Computed values

C2/c Ta2O5(100) on P-3m1 Ba5Ta4O15(0001) by r2SCAN+rVV10 => work of separation W$_{sep}$ 0.782 J m-2, shortest interatomic distance across the interface 2.07 angstrom, interface dipole barrier 2.35 eV
P2$_1$/c Pb$_2$O$_3$(100) on top of Pm$\bar{3}$m SrTiO$_3$(110) by r2SCAN+rVV10 => work of separation W$_{sep}$ 0.758 J m-2, shortest interatomic distance across the interface 2.52 angstrom, interface dipole barrier 0.0399 eV
P4$_2$/nmc HfO$_2$(100) on top of P2$_1$/c TaON(100), coincidence cell 2 by r2SCAN+rVV10 => work of separation W$_{sep}$ 1.52 J m-2, shortest interatomic distance across the interface 1.82 angstrom, interface dipole barrier -1.06 eV
C2/m In2Ge2O7(010) on Fm-3m Xe(111) by r2SCAN+rVV10 => work of separation W$_{sep}$ 0.237 J m-2, shortest interatomic distance across the interface 3.23 angstrom, interface dipole barrier 0.543 eV
R$\bar{3}$m MoB$_2$(10$\bar{1}$4) on top of P6$_3$/mmc Ru(10$\bar{1}$0) by r2SCAN+rVV10 => work of separation W$_{sep}$ 4.64 J m-2, shortest interatomic distance across the interface 2.16 angstrom, Φ(MoB$_2$) − Φ(Ru) 0.0208 eV
P$\bar{3}$m1 HfTe$_2$(0001) on top of R$\bar{3}$m Sb(0001) by r2SCAN+rVV10 => work of separation W$_{sep}$ 0.288 J m-2, shortest interatomic distance across the interface 3.56 angstrom, Φ(HfTe$_2$) − Φ(Sb) 0.473 eV
I4$_1$/amd In$_2$S$_3$(001) on top of Fm$\bar{3}$m SrTe(100) by r2SCAN+rVV10 => work of separation W$_{sep}$ 0.457 J m-2, shortest interatomic distance across the interface 2.93 angstrom, interface dipole barrier 0.703 eV
P$\bar{3}$m1 Sb$_2$Te(0001) on top of C2/m TaSb$_2$(20$\bar{1}$) by r2SCAN+rVV10 => work of separation W$_{sep}$ 0.510 J m-2, shortest interatomic distance across the interface 3.10 angstrom, Φ(Sb$_2$Te) − Φ(TaSb$_2$) -0.821 eV
P42/mnm MgF2(100) on Pm-3m BaSnO3(100) by r2SCAN+rVV10 => work of separation W$_{sep}$ 0.616 J m-2, shortest interatomic distance across the interface 2.06 angstrom, interface dipole barrier 1.36 eV
C2/m MgV$_2$O$_6$(001) on top of P6$_3$/mmc MoSe$_2$(0001) by r2SCAN+rVV10 => work of separation W$_{sep}$ 0.239 J m-2, shortest interatomic distance across the interface 3.14 angstrom, interface dipole barrier -0.0407 eV
Fm$\bar{3}$m Au(110) on top of P$\bar{4}$m2 AlGaAs$_2$(112) [zincblende (110)], coincidence cell 2 by r2SCAN+rVV10 (remark: this method failed a lab check: work of separation) => work of separation W$_{sep}$ 1.38 J m-2
film of Ir(111) on MgWO$_4$(010) by r2SCAN+rVV10 (remark: this method failed a lab check: a work of adhesion's change between two substrates) => work of separation W$_{sep}$ 0.870 J m-2, work of adhesion (capped at twice the metal surface energy) 0.871 J m-2, Young contact angle θ$_Y$ 134 °
Ibam SiS$_2$(110) on top of P4/nmm AgLaOS(001), coincidence cell 3 by r2SCAN+rVV10 => work of separation W$_{sep}$ 0.445 J m-2, shortest interatomic distance across the interface 2.55 angstrom, interface dipole barrier -0.552 eV
Pnma ZrPtGe(001) on top of I4$_1$/amd YPO$_4$(100) by r2SCAN+rVV10 (remark: this method failed a lab check: work of separation) => work of separation W$_{sep}$ 0.873 J m-2
Im$\bar{3}$m Nb(110) on top of Pa$\bar{3}$ CuS$_2$(100) by r2SCAN+rVV10 => work of separation W$_{sep}$ 4.23 J m-2, shortest interatomic distance across the interface 2.35 angstrom, Φ(Nb) − Φ(CuS$_2$) -0.586 eV
P6$_3$/mmc WSe$_2$(0001) on top of R$\bar{3}$c TeO$_3$(0001) by r2SCAN+rVV10 => work of separation W$_{sep}$ 0.645 J m-2, shortest interatomic distance across the interface 1.68 angstrom, interface dipole barrier -2.89 eV
Pm$\bar{3}$m ZrRh$_3$(111) on top of I4/mcm CuAl$_2$(110) by r2SCAN+rVV10 => work of separation W$_{sep}$ 4.49 J m-2, shortest interatomic distance across the interface 2.44 angstrom, Φ(ZrRh$_3$) − Φ(CuAl$_2$) -0.0178 eV
P63/mmc Ti3AlC2(0001) on P6/mmm CoSn(0001) by r2SCAN+rVV10 => work of separation W$_{sep}$ 4.87 J m-2, shortest interatomic distance across the interface 2.33 angstrom, Φ(Ti$_3$AlC$_2$) − Φ(CoSn) 0.109 eV
P2$_1$/c ZnAs$_2$(100) on top of C2/m As$_2$Te$_3$(001) by r2SCAN+rVV10 => work of separation W$_{sep}$ 0.435 J m-2, shortest interatomic distance across the interface 2.58 angstrom, interface dipole barrier -0.226 eV
Fm$\bar{3}$m Pt(110) on top of R3m NiS(02$\bar{2}$1) by r2SCAN+rVV10 => work of separation W$_{sep}$ 2.72 J m-2, shortest interatomic distance across the interface 2.25 angstrom, Φ(Pt) − Φ(NiS) 0.131 eV
P6$_3$/mmc AgAlO$_2$(10$\bar{1}$0) on top of Pnnm CaCl$_2$(010) by r2SCAN+rVV10 => work of separation W$_{sep}$ 0.726 J m-2, shortest interatomic distance across the interface 2.37 angstrom, interface dipole barrier -1.83 eV
P6/mmm TaB$_2$(10$\bar{1}$1) on top of Fm$\bar{3}$m SrCl$_2$(111) by r2SCAN+rVV10 (remark: this method failed a lab check: work of separation) => work of separation W$_{sep}$ 0.596 J m-2
P63/mmc Cr2AlC(10-10) on P42/mnm V8N(110) by r2SCAN+rVV10 => work of separation W$_{sep}$ 5.06 J m-2, shortest interatomic distance across the interface 2.02 angstrom, Φ(Cr$_2$AlC) − Φ(V$_8$N) 0.618 eV
Im$\bar{3}$m Mo(100) on top of R32 Ni$_3$Se$_2$(10$\bar{1}$1) by r2SCAN+rVV10 => work of separation W$_{sep}$ 3.09 J m-2, shortest interatomic distance across the interface 2.39 angstrom, Φ(Mo) − Φ(Ni$_3$Se$_2$) -0.529 eV
C2/c ZrMo$_2$O$_8$(001) on top of I$\bar{4}$2d CuGaSe$_2$(110) by r2SCAN+rVV10 => work of separation W$_{sep}$ 0.459 J m-2, shortest interatomic distance across the interface 1.97 angstrom, interface dipole barrier -0.0727 eV
Im$\bar{3}$m Na(100) on top of Fm$\bar{3}$m LaMg$_3$(100) by r2SCAN+rVV10 => work of separation W$_{sep}$ 0.725 J m-2, shortest interatomic distance across the interface 3.19 angstrom, Φ(Na) − Φ(LaMg$_3$) -0.735 eV
R$\bar{3}$m As(0001) on top of Fm$\bar{3}$m TiN(100) by r2SCAN+rVV10 => work of separation W$_{sep}$ 0.923 J m-2, shortest interatomic distance across the interface 2.66 angstrom, Φ(As) − Φ(TiN) 1.93 eV
I4$_1$/a ZrGeO$_4$(112) on top of P6$_3$/mmc InSe(0001), coincidence cell 2 by r2SCAN+rVV10 => work of separation W$_{sep}$ 0.293 J m-2, shortest interatomic distance across the interface 3.07 angstrom, interface dipole barrier 0.149 eV
Fm$\bar{3}$m SrS(100) on top of R$\bar{3}$c InF$_3$(11$\bar{2}$0) by r2SCAN+rVV10 => work of separation W$_{sep}$ 0.795 J m-2, shortest interatomic distance across the interface 2.36 angstrom, interface dipole barrier -1.76 eV
P6$_3$/mmc MoS$_2$(0001) on top of P2$_1$/c Ba$_3$P$_{14}$(011) by r2SCAN+rVV10 => work of separation W$_{sep}$ 0.0476 J m-2, shortest interatomic distance across the interface 3.12 angstrom, interface dipole barrier 1.11 eV
P6/mmm YSi$_2$(10$\bar{1}$1) on top of Immm Na$_2$PtO$_2$(001) by r2SCAN+rVV10 (remark: this method failed a lab check: work of separation) => work of separation W$_{sep}$ 0.654 J m-2
Im$\bar{3}$m Li(110) on top of P4/mbm Hf$_3$Si$_2$(100) by r2SCAN+rVV10 => work of separation W$_{sep}$ 1.94 J m-2, shortest interatomic distance across the interface 2.52 angstrom, Φ(Li) − Φ(Hf$_3$Si$_2$) -0.114 eV